First-principles data

Formula, System, Method, Remark, "Solute-induced change in the work of separation per solute atom in the Rice-Wang model, lowest-energy site on either fracture surface (negative = embrittling) [eV]", "Work of separation with solute minus that without, per area (solute at the most stable site of either fracture surface) [J/m²]"
Br at the Σ5 (310)[001] symmetric tilt grain boundary in fcc Cu, one solute atom per 0.81 nm², r²SCAN, only its sign was checked against measurements, -3.37, -0.67